First-principles data

## Mo-doped Ir(111) with 0.25 ML Mo substituted in the surface layer
r2SCAN+rVV10 results
remark: the added element's arrangement is assumed
workfunction: 5.49 eV

## reaction 6 Zn(C2H5)2(g) + 2 MoOF4(g) → Mo(s) + MoO2F2(g) + 6 Zn(C2H5)F(g) + 3 C2H4(g) + 3 C2H6(g)
CCSD(T) with measured sublimation enthalpies results
ΔH_298K for the reaction: -2.48 eV

## reaction Rh(cod)* → Rh(cyclo[CH2CH2CHCHCH2CHCHCH])* + H* on Rh(111), cod: 1,5-cyclooctadiene
harmonic transition-state theory on rev-vdW-DF2 results
remark: this method missed its lab check on barriers
log10 of the forward rate constant in s⁻¹ at 200 °C: 3.3
log10 of the forward rate constant in s⁻¹ at 300 °C: 4.9
log10 of the forward rate constant in s⁻¹ at 400 °C: 6.0
log10(k_rev/s⁻¹) at 300 °C, per site at unit coverages: 4.9

## H-covered 2×2 InP(001) surface, neutral Zn atom on In's site, one hydrogen atom per dimer, 1.39 nm² surface cell
rev-vdW-DF2//r2SCAN+rVV10 results
remark: r2SCAN+rVV10 missed its lab check; a carrier lies partly on the slab's underside
segregation energy from the tenth atomic layer to the second atomic layer (negative if favourable): -0.10 eV
segregation energy from the tenth atomic layer to the fourth atomic layer (negative if favourable): -0.17 eV
segregation energy from the tenth atomic layer to the sixth atomic layer (negative if favourable): -0.05 eV
segregation energy from the tenth atomic layer to the eighth atomic layer (negative if favourable): -0.04 eV

## In-Ga-Zn oxide (amorphous, 1:3:2 metal atomic ratio), O atom (bonded to 2 Ga and 2 Zn; to 2 Ga and 1 Zn without the defect; 2.86 Å from the defect) at an O vacancy (charge 0; the missing O was bonded to 1 In, 1 Ga and 2 Zn; nearest metals Ga at 1.4 Å, Zn at 1.4 Å, In at 2.5 Å, Zn at 2.7 Å and Zn at 3.4 Å)
DFT-r2SCAN results
remark: not checked against measurements; a learned potential made the glass; with the core hole its sign may differ
initial-state chemical shift of the O 1s binding energy from its mean in the defect-free film: 0.19 eV
initial-state O 1s core-level binding energy shift relative to the same atom in the defect-free structure: -0.02 eV

## cubic NTi in Fm3̄m, no. 225, vacancy-assisted aluminum migration, N-site substitutional–vacancy pair, vacancy also on the N site
optB86b-vdW on r2SCAN geometries results
remark: the same calculation in r2SCAN missed its lab check
extrinsic diffusion activation energy (fixed vacancy concentration): 2.02 eV

## wurtzite-type GaN with Sc substituting 50% of the cations in c-axis-oriented columns, fully relaxed Ga₂₄Sc₂₄N₄₈ supercell
r2SCAN+rVV10 results
average AIM (Bader) charge of Ga: 1.64 e
average AIM (Bader) charge of Sc: 1.89 e
average AIM (Bader) charge of N: -1.76 e

## In-Ga-Zn oxide (amorphous, 2:1:2 metal atomic ratio), In atom (bonded to 5 O at 2.09 to 2.27 Å), quenched sample no. 1, free of defects
DFT-r2SCAN results
remark: such values missed their lab check, which had only other elements; a learned potential made the glass
C_Q(¹¹⁵In): 297 MHz
electric field gradient asymmetry parameter: 0.28

## Si(110) slab with H atoms on the remaining surface sites, band of the bend of SiH bonded to three Si (mixed with the bend of H bonded to Ge and Si; 2 modes per cell) at the reacting site after the step GeH3* → GeH* + H2(g) (at two bonded surface atoms (Si-GeH3 and Si-H)), slab model with a cell area of 1.3 nm²
r2SCAN+rVV10 results
remark: the product may have lower forms
ν̃_harm of the band's lowest-wavenumber component: 603 cm⁻¹
maximum harmonic wavenumber among the band's modes: 635 cm⁻¹

## interstitial H at the Σ9 (221)[1-10] symmetric tilt grain boundary in fluorite CoSi2, Γ = 1/1.27 atoms/nm²
DFT-r2SCAN results
remark: not checked against measurements
segregation energy at the most stable site, relative to an interstitial site in bulk CoSi₂ (negative = favourable): -0.69 eV

## F-terminated amorphous Al₂O₃ (7.2 F nm⁻²), surface Al atom (bonded to F and 4 O, and to P of the adsorbate; 1.8 Å below the adsorbate-free surface's top heavy atom) beside intact adsorbed PH3, coverage = 0.90/nm2
PBEsol ΔSCF on r2SCAN+rVV10 geometries results
remark: its lab check passed, but had no case like this; one small patch, and a learned potential made the glass; the surface is metastable, as it has a lower form
ΔBE(Al 2p3/2) vs. the substrate peak: 0.49 eV

## gas-phase reaction Si(CH3)3(NHSi(CH3)3) + Si(OH)(NH2)3 → Si(CH3)3(OSi(NH2)3) + Si(CH3)3(NH2), second reactant: a molecular model of a silanol on nitride; surface modeled: silicon nitride
ωB97X-D3(BJ) results
S(TS) − S(separated reactants) at 298 K and 1 bar on the singlet spin surface: -217.5 J/(mol K)
zero-point energy of the singlet transition state relative to the separated reactants: 7.7 kJ mol⁻¹

## CHICO adsorbed on the Ru(0001) surface
rev-vdW-DF2 results
remark: this method missed its lab check; some starts fell apart, so it may be short-lived
binding energy to the surface (negative if bound): -3.32 eV
formation energy referenced to gas-phase H₂O, CH₄, HI and H₂: 1.29 eV

## F⁻-induced Si–O bond scission in the SiO₂ model cluster Si(OSiH₃)(OH)₂-OSiH₃ in water, explicit solvation by 3 further H2O, 1 mol dm⁻³ etchant, by an associative mechanism
ωB97M-V/C-PCM//B3LYP-D4 results
remark: this method missed its lab check
Δ‡G at 25 °C (greatest increase from the reactants or any preceding local minimum): 56.3 kJ mol⁻¹
log10 of the per-bond transition state theory rate in s⁻¹ at 25 °C in 1 M etchant: 2.9

## monoclinic (P21/c) Hf0.5Zr0.5O2 with Gd on 6.25% of the cation sites and compensating vacancies on 1.56% of the O sites, clamped to the polar phase's (001) plane at -2% biaxial strain, in its own lowest orientation, one quasi-random Hf15Zr15Gd2O63 cell
r2SCAN+rVV10 results
remark: not checked against measurements
εr^S (static, mean): 17.4
static permittivity normal to the film at fixed strain, with its long axis along the film's normal and its twofold axis in the film's plane: 15.3
⟨ε∞⟩: 4.69
smallest principal component of the clamped static dielectric tensor: 15.0
middle principal static relative permittivity at fixed strain: 18.3
ε_max^S (static, largest principal value): 19.1

## glassy Si₄O₅N₂, one Kr atom, lowest-energy interstitial site of one cell, centre 3.17 Å from the nearest pristine host atom, shortest contact with the host Kr···O 3.21 Å
r2SCAN+rVV10 results
remark: not checked against measurements; a learned potential made the glass
binding energy of the dissolved species in the host (free gas as zero, negative if bound): -0.29 eV
zero-point correction to the dissolution energy: 0.01 eV

## cubic AlRh in Pm3̄m, no. 221, substitutional Fe on the Al sublattice at an anti-phase boundary on (110), R = 1/2[11̄1], after in-plane sliding away from the ideal structure
DFT-r2SCAN results
remark: not checked against measurements
ΔE_seg (site adjacent to the fault plane, nearest position, negative = segregation favored): 0.047 eV

## amorphous HfO2 with 6.7 OH per nm², HfCl4 adsorbed on a full inhibitor layer of pyrrole (bound by pyrrole + OH* → C4H4N* + H2O; 3.3 per nm²), 1.19 nm² cell, gas at 10 Pa
transition-state theory on optB88-vdW//r2SCAN+rVV10 results
remark: not checked against measurements; one patch of a glass that a learned potential made; with estimated vibrations
log10 of the equilibrium fractional coverage by the intact molecule at 250 °C, ignoring reactions: -4.5

## amorphous Ga2O3, O atom (neighbours Ga at 1.85 Å (which has 4 O), Ga at 1.86 Å (4 O), Ga at 1.91 Å (3 O); 2.91 Å from the defect) at an O vacancy holding one H (charge 0; as H on metal; the missing O was bonded to 3 Ga; nearest metals Ga at 1.8 Å, Ga at 2.0 Å, Ga at 2.2 Å, Ga at 3.2 Å and Ga at 3.3 Å)
DFT-r2SCAN results
remark: a learned potential made the glass; this form is never the stable one in HSE06
site-projected s spin magnetisation (PAW sphere): 0.010 electrons
p spin population ρp inside the atom's PAW sphere: 0.037 electrons

## α-quartz SiO2 in P3221, Sn on Si's site next to a vacancy of O, charge +1, spin 1/2, about C1 symmetry, nucleus: Si with 4 O at 1.60 to 1.62 Å, 3.29 Å from the atom with the most spin
r2SCAN on HSE06 geometries results
remark: this charge is never the stable one
Voronoi spin population of the atom: 0.005 electrons

## AlBW MAB phase, after r2SCAN structural relaxation, unit cell with c < a < b
DFT-HSE06 results
G/A (ballistic) across (111): 0.359 ×10¹⁵ S/m²

## the gas-phase dissociation H2CS⁻ → HCS + H⁻
ωB97M-V//ωB97X-D3(BJ) results
remark: not checked against measurements
dissociation energy D_0: 3.68 eV

## sublimation 1/2 Zr2(C8H13O3)2(OiPr)6(s) → ZrC17H34O6(g) (C8H13O3 has SMILES CC([O-])=CC(=O)OC(C)(C)C), molecular crystal, sp. gr. P1̄, Z(primitive) = 2
rev-vdW-DF2 results
remark: this method missed its lab check on differences between like compounds; probably too high, as the crystal has no thermal expansion or disorder; a very soft mode may overstate the entropy and pressure
entropy of sublimation at 298 K and 1 bar: 335 J/(mol K)

## three-coordinated Si defect (2 × Si, 1 × O neighbors) near the interface of Si(001) with HfSiO₄, 0.6 Å into the Si from interface 2, the lower (001) face of Si against HfSiO4, total charge 0, reaction: Si• + H2O → Si-OH + H
LC-ωPBE results
remark: one path at one site in one model; the bonds that change differ from those named; the released atom ends up bonded, not free; the products have a lower arrangement; not checked against measurements
final-state energy relative to the isolated neutral dangling bond and gas-phase H₂O: -0.22 eV

## amorphous InGaZnO₄ bearing 6.9 OH groups per square nanometer, surface O atom (bonded to Zn and Ga, and to Mo of the adsorbate; 0.6 Å below the adsorbate-free surface's top heavy atom) beside reacted MoO2Cl2 (split into ClMoO2 (on O) and Cl (on Ga)), coverage = 0.86/nm2
r2SCAN ΔSCF on r2SCAN+rVV10 geometries results
remark: its lab check passed, but had no case like this; one small patch, and a learned potential made the glass; the surface is metastable, as it has a lower form; other products may be lower
O 1s core-electron binding energy (CEBE) from the adsorbate-free substrate's vacuum level on a scale anchored to one measured line: 536.32 eV
ΔBE(O 1s) vs. the substrate peak: 1.77 eV
O 1s XPS shift due to initial-state effects, measured from the substrate's own peak: 1.60 eV
relaxation contribution to the O 1s chemical shift with respect to the substrate peak: 0.17 eV

## hydroxylated m-ZrO₂(1̄11) slab carrying 4.5 bridging OH per nm², reaction O-H* + Ru(EtCp)2 → O-Ru(EtCp)* + EtCpH (Ru(EtCp)2 = bis(ethylcyclopentadienyl)ruthenium) at a full inhibitor layer of butylphosphonic acid (bound by BuPO3H2 + OH* → PC4H10O3* + H2O; 4.5 per nm²), supercell area 1.33 nm², p_gas = 10 Pa
transition-state theory on HSE06-D3(BJ)//r2SCAN+rVV10 results
remark: not checked against measurements; from a constrained structure, not a true saddle; the final products' energy is unknown; the reference layer relaxed to a lower form; with estimated vibrations
log10(net TOF / s⁻¹) at 150 °C, without competing reactions: -115.6
log10(net TOF / s⁻¹) at 250 °C, without competing reactions: -93.9
log10(net TOF / s⁻¹) at 350 °C, without competing reactions: -79.1

## breakdown of Ir(C₂H₅)F₅ already adsorbed on Al/Ir-terminated IrAl(110) into IrF₅* and C₂H₅*
rev-vdW-DF2 results
remark: this method missed its lab check; only an estimate, as no saddle converged
forward barrier Ea,fwd, referenced to the adsorbed reactant: 0.76 eV

## ferrite (Fe), ruthenium substitutional (Ru_Fe)
DFT-PBEsol results
remark: the same calculation in RPBE missed its lab check
isotropic elastic dipole (positive for lattice expansion): 6.4 eV

## polar orthorhombic (Pca21) Hf₀.₂₅Zr₀.₇₅O₂ with Sc on 6.25% of the cation sites and compensating vacancies on 1.56% of the O sites, no applied stress, random alloy modelled by one Zr₂₃Hf₇Sc₂O₆₃ SQS, single-domain, axis convention: 1 the longest axis, 3 parallel to P on the fluorite-referenced branch
DFT-PBEsol results
remark: not checked against measurements
stiffness matrix element C11: 358 GPa
stiffness matrix element C22: 371 GPa
stiffness matrix element C33: 370 GPa
stiffness matrix element C23: 127 GPa
stiffness matrix element C13: 113 GPa
stiffness matrix element C12: 145 GPa

## gaseous TiF(NH3)⁺, triplet, cation of: amminefluorotitanium
ωB97X-D3(BJ) results
titanium–fluorine distance: 1.778 Å
titanium–nitrogen distance: 2.234 Å
F–Ti–N valence angle: 109 deg

## amorphous gallium-zinc oxide (5:1 Ga:Zn), Ga atom (neighbours O at 1.81, 1.82, 1.83 and 1.92 Å; nearest metal Ga at 2.87 Å; 3.07 Å from the defect) at an O vacancy (charge +1; the missing O was bonded to 2 Ga and 1 Zn; nearest metals Ga at 1.9 Å, Ga at 1.9 Å, Zn at 2.6 Å, Ga at 3.1 Å and Ga at 3.3 Å)
DFT-r2SCAN results
remark: not checked against measurements; a learned potential made the glass; this method's Ga and In couplings were 30 to 70% too small in two measured radicals; the isotropic part lacks core polarization; this form is never the stable one in HSE06
isotropic hyperfine parameter for ⁶⁹Ga: -33.5 MHz
principal value of A(⁶⁹Ga) with the smallest magnitude: -32.7 MHz
principal ⁶⁹Ga hyperfine coupling constant of intermediate magnitude: -33.2 MHz
largest-magnitude principal value of the ⁶⁹Ga hyperfine tensor: -34.5 MHz

## bare RuAl(110), surface Al atom (bonded to 6 Ru and 2 Al, and to W of the adsorbate; 0.3 Å below the adsorbate-free surface's top heavy atom) beside intact adsorbed WCl5, coverage 1.00 per nm²
r2SCAN ΔSCF on r2SCAN+rVV10 geometries results
remark: its lab check passed, but had no case like this; its calibration, in a metal, may not carry over; at best metastable, as a reacted form is lower; may include a change of magnetic state
binding energy of the Al 2p3/2 photoemission line (zero at the Fermi level, calibrated using one measured line): 71.39 eV